Simulation summary

When Zr2VS4Te2 in Cm (+1.5% shear strain between [010] and [001]) is calculated with rev-vdW-DF2, the total magnetic moment per atom is 0.14 μB/atom.